First-principles data

formula & symmetry & case & theory & computed largest spacing between adjacent energy levels near the Fermi level [eV] & computed energy separation between the highest filled and lowest empty states [eV] \\
\hline
trigonal Cd$_{3}$Hg$_{3}$SeTe$_{5}$ & P3m1, #156 & Zn$_{\mathrm{Hg}}$ (next to 1 Se and 3 Te), 11.1% Zn substitution & HSE06 & 0.399 & 0.399 \\